{"formula": "nickel germanide (NiGe)", "sg": "P4/nmm, tetragonal", "case": "-1.5% (110) biaxial strain", "xc": "DFT (LDA)", "density of states within about 0.2 eV of the Fermi energy [states/eV per atom]": 0.329, "average Fermi velocity [10⁵ m/s]": 5.616}